Calculated properties

Within r²SCAN on HSE06 geometries, the Mg–O complex (Mg(Si)–O(C)) in 4H-silicon carbide (4H polytype, charge +1, spin 1/2, on the hexagonal site of C and the quasi-cubic site of Si, about C1 symmetry, nucleus: C with 4 Si at 1.88 to 1.90 Å, 2.89 Å from the atom with the most spin, the higher in isotropic coupling's size of 2 such) is found to have a net spin on the atom (in its Voronoi cell) of 0.060 electrons.